DFT results

Q: What does r2SCAN+rVV10 give for a shorted capacitor of tetragonal (P4mm) BaTiO3 (001) between VN(001) electrodes (16 cation planes thick, ending in TiO2 below and BaO above, rock-salt VN strained to fit the film, abrupt single-domain model, polarized toward the top interface, planes counted from the interface that the polarization points away from) (remark: not checked against measurements)?
A: The out-of-plane polar cation–anion displacement δz in cation plane 7 is 0.15 angstrom, the out-of-plane polar cation–anion displacement δz in cation plane 8 is 0.13 angstrom, the out-of-plane polar cation–anion displacement δz in cation plane 9 is 0.14 angstrom, the out-of-plane polar cation–anion displacement δz in cation plane 10 is 0.13 angstrom, the out-of-plane polar cation–anion displacement δz in cation plane 11 is 0.14 angstrom and the out-of-plane polar cation–anion displacement δz in cation plane 12 is 0.12 angstrom.

Q: What does r2SCAN+rVV10 give for a capacitor at V = 0 (film: wurtzite AlN (0001), both electrodes: TiN (111) with Ti termination) (8 cation planes thick, rock-salt TiN strained to fit the film, abrupt single-domain model, with 1/3 N added for each outermost cation at its top interface, polarized away from the top interface, planes counted from the interface that the polarization points away from) (remark: not checked against measurements)?
A: The out-of-plane polar cation–anion displacement δz in cation plane 7 is 0.58 angstrom and the out-of-plane polar cation–anion displacement δz in cation plane 8 is 0.62 angstrom.

Q: What does r2SCAN+rVV10 give for a short-circuited Co(0001)/wurtzite Al0.75Y0.25N(0001)/Co(0001) capacitor (8 cation planes thick, ordered alloy with zigzag chains of the rarer cation, hcp Co strained to fit the film, abrupt single-domain model, planes counted from the interface that the polarization points away from) (remark: not checked against measurements)?
A: The out-of-plane polar cation–anion displacement δz in cation plane 7 is 0.58 angstrom and the out-of-plane polar cation–anion displacement δz in cation plane 8 is 0.61 angstrom.

Q: What does r2SCAN+rVV10 give for a capacitor at V = 0 (film: wurtzite Al0.67Sc0.33N (0001), both electrodes: TiN (111) with Ti termination) (8 cation planes thick, ordered alloy with zigzag chains of the rarer cation, rock-salt TiN strained to fit the film, single domain, with 1/3 F added for each outermost cation at its top interface, polarized away from the top interface, planes counted from the interface that the polarization points away from) (remark: not checked against measurements; the electrode is strained by up to 5.6%; an interface reacted)?
A: The out-of-plane polar cation–anion displacement δz in cation plane 7 is 0.53 angstrom and the out-of-plane polar cation–anion displacement δz in cation plane 8 is 0.57 angstrom.